Computed values

compound, symmetry, functional, computed energy gap [eV]
orthorhombic europium silver tin selenide EuAg2SnSe4, "I222, #23", HSE06, 0.51
Sr2Ni4GaGe3, P-4m2, r2SCAN, 0.00
triclinic strontium antimonide Sr3Sb5, "P-1, #2", HSE06, 0.00
tetragonal intermetallic CaUPd6, "P4/mmm, #123", r2SCAN, 0.00
tetragonal lithium thorium fluoride LiThF5, "I4_1/a, #88", HSE06, 9.36
tetragonal Ba1 Cu2 F2 Se2 Sr1, "P4mm, #99", HSE06, 2.53
RbCo2O4, Pmmn, r²SCAN+U, 1.37
hexagonal tantalum chromium phosphide TaCrP, "P-62m, #189", r2SCAN, 0.00
trigonal Br2 Ca2 Se1, "P-3m1, #164", HSE06, 4.24
hexagonal calcium copper zinc antimonide Ca2CuZn2Sb3, "P6_3/mmc, #194", HSE06, 0.31
monoclinic As1 Cl6 Cs3, "P2_1/c, #14", HSE06, 4.40
cubic intermetallic Ru2MoGa, "Fm-3m, #225", r2SCAN, 0.00